Calculated properties

Crystal	Symmetry	Method	Remark	Energy relative to the P4/nmm order [meV/atom]
In2AsP	Imma	LDA	doubtful: it includes the strain energy of another functional's geometry	0.572